Mg2Zn3S4Se (R3m), on the lattice of Cd2Zn3S4Se by DFT-PBEsol (remark: without LO-TO splitting) -> highest-frequency Γ mode without LO–TO splitting 382 cm⁻¹
TaSi₄Ge₅ (I4̄m2, no. 119) by GFN1-xTB (tight binding) (remark: without LO-TO splitting) -> highest-frequency Γ mode without LO–TO splitting 343 cm⁻¹
Al₂Cu (P3̄m1, no. 164), (112̄0) plane strained biaxially by +4.5%, remaining dimensions unchanged by PET-OMat-S (machine-learned potential) (remark: without LO-TO splitting) -> highest-frequency Γ mode without LO–TO splitting 266 cm⁻¹
SrAgSeBr (P4/nmm) by DFT-PBE (remark: without LO-TO splitting) -> highest-frequency Γ mode without LO–TO splitting 164 cm⁻¹
RhCu₂Al₃ (Fmm2, no. 42) by MACE-MPA-0 (machine-learned potential) (remark: without LO-TO splitting) -> highest-frequency Γ mode without LO–TO splitting 369 cm⁻¹
Ni₃Pd (Cmmm, no. 65) by EAM (force field) (remark: without LO-TO splitting) -> highest-frequency Γ mode without LO–TO splitting 277 cm⁻¹
MgSc₂HfO₆ (P3̄m1, no. 164) by MACE-MPA-0 (machine-learned potential) (remark: doubtful: it relaxed to a cell whose proportions differ from the given one's by over 8%; without LO-TO splitting) -> highest-frequency Γ mode without LO–TO splitting 774 cm⁻¹
HfZrGe2O8 (I-4m2) by SevenNet-0 (machine-learned potential) (remark: without LO-TO splitting) -> highest-frequency Γ mode without LO–TO splitting 847 cm⁻¹